Within HSE06, Gd₂HfO₅ (C2/c) is found to have a high-frequency dielectric constant of 3.87, a refr. index of 1.97, a birefringence magnitude of 0.072, an electronic zero-frequency reflectivity R(0) of 0.106 and an electronic polarizability of 13.5 Å³ per formula unit.
Conduction electrons in Tm₂Si₂O₇ (C2/m) was studied in r2SCAN+SOC, where its thermopower at 300 K for a doping level of 1e+18 cm⁻³ equals -404 μV K⁻¹, its thermopower at 300 K for a doping level of 1e+19 cm⁻³ equals -213 μV K⁻¹ and its thermopower at 300 K for a doping level of 1e+20 cm⁻³ equals -69 μV K⁻¹.